Simulation summary

| compound | space group | system | functional | remark | result |
|---|---|---|---|---|---|
| anatase (TiO2) | - | Cr at an interstitial site (Cr_i), under the most favourable growth conditions for the dopant, Δμ_Cr = -0.15 eV relative to the elemental phase | r²SCAN with HSE06 band edges | a lower state may be missing; an unsure finite-size correction; not checked against measurements | formation energy with Fermi level at valence band top (charge +6) -13.71 eV; formation energy with Fermi level at valence band top (charge +5) -13.16 eV |
| ZnInGaO4 | R3m | P on O's site, on the 3a site with 3 Ga neighbours at a mean 1.91 Å, in the growth that favours it most, with chemical potentials relative to the elements of -1.35 eV for P and -3.07 eV for O | r²SCAN with HSE06 band edges | an unsure finite-size correction; not checked against measurements | formation energy with Fermi level at valence band top (charge +4) -4.10 eV |
| beta-MoSi2 | P6222 | interstitial Ru, in the growth that favours it most, with chemical potentials relative to the elements of -0.83 eV for Ru | r²SCAN with HSE06 band edges + a hydrogenic model with r²SCAN's band mass | an unsure finite-size correction; a lower state may be missing; not checked against measurements | formation energy with Fermi level at valence band top (charge 0) 6.03 eV; formation energy with Fermi level at valence band top (charge -1) 6.03 eV |
| monoclinic ZrO2 | - | B at an interstitial site (B_i), under the most favourable growth conditions for the dopant, Δμ_B = -0.18 eV relative to the elemental phase | r²SCAN with HSE06 band edges | a lower state may be missing; not checked against measurements | formation energy with Fermi level at valence band top (charge +3) -8.27 eV; formation energy with Fermi level at valence band top (charge +1) -0.65 eV; formation energy with Fermi level at valence band top (charge 0) 4.05 eV; formation energy with Fermi level at valence band top (charge -1) 8.69 eV; formation energy with Fermi level in mid gap -0.46 eV |
| B4C | Cm | Si at an interstitial site (Si_i), under the most favourable growth conditions for the dopant, Δμ_Si = -0.08 eV relative to the elemental phase | r²SCAN with HSE06 band edges | a lower state may be missing; not checked against measurements | formation energy with Fermi level at valence band top (charge +1) 5.64 eV; formation energy with Fermi level at valence band top (charge -1) 8.43 eV |
| zinc-blende GaP | F-43m | interstitial Ni, in the growth that favours it most, with chemical potentials relative to the elements of -0.46 eV for Ni | r²SCAN with HSE06 band edges | a lower state may be missing; not checked against measurements | formation energy with Fermi level at valence band top (charge +2) 1.56 eV; formation energy with Fermi level at valence band top (charge +1) 1.39 eV; formation energy with Fermi level at valence band top (charge 0) 1.86 eV; formation energy with Fermi level at valence band top (charge -2) 7.34 eV; formation energy with Fermi level in mid gap 1.86 eV |
| HfZrO4 | P21 | Mg at the Zr position (Mg_Zr), chemically ordered alloy, growth conditions giving the lowest formation energy, Δμ(Mg) = -4.85 eV, Δμ(Zr) = -9.04 eV with respect to elemental Mg and Zr | r²SCAN with HSE06 band edges | not checked against measurements | formation energy with Fermi level at valence band top (charge 0) 3.08 eV; formation energy with Fermi level at valence band top (charge -1) 4.45 eV; formation energy with Fermi level at valence band top (charge -2) 5.58 eV; formation energy with Fermi level in mid gap -0.13 eV |
| ferroelectric LiTaO3 | - | P at an interstitial site (P_i), under the most favourable growth conditions for the dopant, Δμ_P = -0.16 eV relative to the elemental phase | r²SCAN with HSE06 band edges | a lower state may be missing; not checked against measurements | formation energy with Fermi level at valence band top (charge -3) 18.61 eV |
| rutile SnO2 | P42/mnm | Cl at the O position (Cl_O), under the most favourable growth conditions for the dopant, Δμ_Cl = -1.71 eV and Δμ_O = -2.81 eV relative to the elemental phases | r²SCAN with HSE06 band edges + a hydrogenic model with r²SCAN's band mass | not converged with the cell's size; not checked against measurements | formation energy with Fermi level at valence band top (charge 0) 2.66 eV |
| zinc-blende GeSi | - | Li at an interstitial site (Li_i), under the most favourable growth conditions for the dopant, Δμ_Li = -0.6 eV relative to the elemental phase | r²SCAN with HSE06 band edges | a lower state may be missing; not checked against measurements | formation energy with Fermi level at valence band top (charge +1) 0.14 eV; formation energy with Fermi level in mid gap 0.68 eV |
| β-Si3N4 | P63/m | Ge on Si's site, in the growth that favours it most, with chemical potentials relative to the elements of 0 eV for Ge and -1.6 eV for Si | r²SCAN with HSE06 band edges | not checked against measurements | formation energy with Fermi level at valence band top (charge 0) 1.10 eV; formation energy with Fermi level at valence band top (charge -1) 6.67 eV; formation energy with Fermi level at valence band top (charge -2) 10.46 eV; formation energy with Fermi level in mid gap 1.10 eV |
| t-Te | - | C at a substitutional site (C_Te), under the most favourable growth conditions for the dopant, Δμ_C = 0 eV and Δμ_Te = 0 eV relative to the elemental phases | r²SCAN+rVV10 with HSE06 band edges | an unsure finite-size correction; not checked against measurements | formation energy with Fermi level at valence band top (charge 0) 4.28 eV; formation energy with Fermi level at valence band top (charge -1) 4.52 eV; formation energy with Fermi level at valence band top (charge -2) 4.88 eV; formation energy with Fermi level in mid gap 4.21 eV |
| beta-Ga2O3 | C2/m | P at the O position (P_O), 4i lattice site bonded to 3 Ga, mean bond length 1.87 Å, best-case growth environment, elemental-referenced chemical potentials of -0.64 eV (P) and -3.21 eV (O) | r²SCAN with HSE06 band edges | not checked against measurements | formation energy with Fermi level at valence band top (charge +2) -0.78 eV; formation energy with Fermi level at valence band top (charge +1) 0.40 eV; formation energy with Fermi level at valence band top (charge -1) 7.64 eV; formation energy with Fermi level in mid gap 2.50 eV |
| InAl7N8 | Cm | Bi at the In position (Bi_In), ordered alloy, Δμ_Bi = -0.17 eV and Δμ_In = 0 eV relative to the elemental phases | r²SCAN with HSE06 band edges | not checked against measurements | formation energy with Fermi level at valence band top (charge +2) -0.28 eV; formation energy with Fermi level at valence band top (charge +1) 1.60 eV; formation energy with Fermi level at valence band top (charge 0) 4.33 eV; formation energy with Fermi level at valence band top (charge -1) 9.05 eV; formation energy with Fermi level at valence band top (charge -2) 14.05 eV; formation energy with Fermi level in mid gap 3.87 eV |
| tetragonal perovskite BaTiO3 | - | Cr at the Ba position (Cr_Ba), under the most favourable growth conditions for the dopant, Δμ_Cr = 0 eV and Δμ_Ba = -2.76 eV relative to the elemental phases | r²SCAN with HSE06 band edges | the perfect host is probably unstable at 0 K; not checked against measurements | formation energy with Fermi level at valence band top (charge +4) -4.95 eV; formation energy with Fermi level at valence band top (charge +3) -4.41 eV; formation energy with Fermi level at valence band top (charge +2) -2.38 eV; formation energy with Fermi level at valence band top (charge +1) -1.09 eV; formation energy with Fermi level at valence band top (charge 0) 1.30 eV; formation energy with Fermi level in mid gap 0.55 eV |
| monoclinic HfO2 | - | C at an interstitial site (C_i), under the most favourable growth conditions for the dopant, Δμ_C = 0 eV relative to the elemental phase | r²SCAN with HSE06 band edges | a lower state may be missing; not checked against measurements | formation energy with Fermi level at valence band top (charge +3) -2.15 eV; formation energy with Fermi level at valence band top (charge +2) -0.95 eV; formation energy with Fermi level at valence band top (charge +1) 2.37 eV; formation energy with Fermi level at valence band top (charge 0) 5.91 eV; formation energy with Fermi level in mid gap 4.73 eV |
| cubic InP | F-43m | Mn at an interstitial site (Mn_i), under the most favourable growth conditions for the dopant, Δμ_Mn = -0.64 eV relative to the elemental phase | r²SCAN+rVV10 with HSE06 band edges | a lower state may be missing; not checked against measurements | formation energy with Fermi level at valence band top (charge +2) -0.22 eV; formation energy with Fermi level at valence band top (charge +1) 1.18 eV; formation energy with Fermi level in mid gap 1.20 eV |
| alpha-quartz GeO2 | P3121 | Zr at the Ge position (Zr_Ge), under the most favourable growth conditions for the dopant, Δμ_Zr = -6.26 eV and Δμ_Ge = 0 eV relative to the elemental phases | r²SCAN with HSE06 band edges + a polaron self-interaction correction | not checked against measurements | formation energy with Fermi level at valence band top (charge +1) 0.48 eV |
| rock-salt MgO | - | Fe at the Mg position (Fe_Mg), under the most favourable growth conditions for the dopant, Δμ_Fe = 0 eV and Δμ_Mg = -3.06 eV relative to the elemental phases | r²SCAN with HSE06 band edges | an unsure finite-size correction; not checked against measurements | formation energy with Fermi level at valence band top (charge +3) -3.72 eV |
| tetragonal PbTiO3 | P4mm | Ta at an interstitial site (Ta_i), under the most favourable growth conditions for the dopant, Δμ_Ta = -4.48 eV relative to the elemental phase | r²SCAN with HSE06 band edges | a lower state may be missing; the guest may have taken a host atom's site; not checked against measurements | formation energy with Fermi level at valence band top (charge +4) -2.42 eV; formation energy with Fermi level at valence band top (charge +2) 2.54 eV |
| diamond-cubic Ge | Fd-3m | Ar at an interstitial site (Ar_i), under the most favourable growth conditions for the dopant, Δμ_Ar = 0 eV relative to the elemental phase | r²SCAN with HSE06 band edges | an unsure finite-size correction; a lower state may be missing; not checked against measurements | formation energy with Fermi level at valence band top (charge 0) 5.18 eV; formation energy with Fermi level in mid gap 5.18 eV |
| wurtzite CdSe | P63mc | H on Se's site, in the growth that favours it most, with chemical potentials relative to the elements of -0.71 eV for H and -1.45 eV for Se | r²SCAN+rVV10 with HSE06 band edges | not checked against measurements | formation energy with Fermi level at valence band top (charge +1) 0.87 eV; formation energy with Fermi level at valence band top (charge -1) 4.09 eV; formation energy with Fermi level in mid gap 1.66 eV |
| GeSi3 | P-4m2 | Pt at an interstitial site (Pt_i), chemically ordered alloy, growth conditions giving the lowest formation energy, Δμ(Pt) = -1.38 eV with respect to elemental Pt | r²SCAN with HSE06 band edges | a lower state may be missing; the defect may not keep this charge in a larger cell; not checked against measurements | formation energy with Fermi level at valence band top (charge +2) 3.00 eV; formation energy with Fermi level at valence band top (charge +1) 2.67 eV |
| GaAl7N8 | Cm | Cr on Ga's site, an ordered alloy, with the pure elements as reservoirs | HSE06 hybrid DFT | a hybrid suits this metal reservoir poorly; not checked against measurements | formation energy with Fermi level at valence band top (charge -2) 9.77 eV |